Simulation summary

Compound  Case  Functional  Remark  Thermodynamic charge-state transition energy (0/-1) from the valence band top of Si0.75Ge0.25 [eV]
interstitial H near the interface of SiO2 on Si0.75Ge0.25(001) strained to Si  in the Si0.75Ge0.25, 6.8 Å from interface 2, relaxed at charge +1 with bonds to 1 Ge + 1 Si and at charge -1 with bonds to 1 Si  r2SCAN meta-GGA  one site in one model; a metastable level in HSE06; its depth differs with its charge; the same calculation in HSE06 missed its lab check  0.07